Computed values

We ran HSE06 on Tl2Ag2SiS4 (C2/c) and found that its theoretical least direct gap is 2.73 eV.